## MgHg<sub>2</sub> (space group I4/mmm, tetragonal), (110) surface, 10.8 Å film
DFT (PBEsol) results
avg. NN distance r<sub>NN</sub>: 2.919 Å
separation of the film's two opposite outermost atomic planes: 8.357 Å
shortest nearest-neighbor distance: 2.917 Å